1. a-Ge31Te32Se37 (at.%): r2SCAN+rVV10 (remark: a learned potential made the glass) density 4.818 g cm⁻³, elastic modulus 20.0 GPa, average coordination number 2.63, mean bond length ⟨d⟩ 2.513 Å, formation energy per atom (E_form) -0.0792 eV/atom
2. a-(SnO2)0.642(In2O3)0.235(SiO2)0.123: r2SCAN with HSE06's shift (remark: a learned potential made the glass) real part of the refractive index at 633 nm 2.022
3. a-(Ta2O5)0.379(SiO2)0.621: r2SCAN+rVV10 (remark: a learned potential made the glass) density 5.230 g cm⁻³, elastic modulus 77.0 GPa, average coordination number of the cations 4.82, mean bond length ⟨d⟩ 1.824 Å, formation energy per atom (E_form) -2.99 eV/atom
4. a-(ZrO2)0.726(Ta2O5)0.197(Al2O3)0.076: r2SCAN with HSE06's shift (remark: a learned potential made the glass) theoretical optical band gap Eg from the Tauc plot 4.96 eV, real part of the refractive index at 633 nm 2.103
5. a-Si0.75Ba0.25O0.95N0.53: r2SCAN with HSE06's shift (remark: a learned potential made the glass) theoretical optical band gap Eg from the Tauc plot 4.93 eV, real part of the refractive index at 633 nm 1.742
6. a-(Al2O3)0.388(HfO2)0.45(Sc2O3)0.163: r2SCAN+rVV10 (remark: a learned potential made the glass) density 5.487 g cm⁻³, elastic modulus 148 GPa, average coordination number of the cations 5.39, mean bond length ⟨d⟩ 1.979 Å, formation energy per atom (E_form) -3.50 eV/atom
7. a-(SnO2)0.6(MgO)0.289(Ga2O3)0.111: r2SCAN+rVV10 (remark: a learned potential made the glass) density 5.683 g cm⁻³, elastic modulus 121 GPa, average coordination number of the cations 5.40, mean bond length ⟨d⟩ 2.029 Å, formation energy per atom (E_form) -2.04 eV/atom
8. a-(BaO)0.441(SiO2)0.429(La2O3)0.13: r2SCAN+rVV10 (remark: a learned potential made the glass) density 4.740 g cm⁻³, elastic modulus 54.2 GPa, average coordination number of the cations 5.93, mean bond length ⟨d⟩ 2.411 Å, formation energy per atom (E_form) -3.32 eV/atom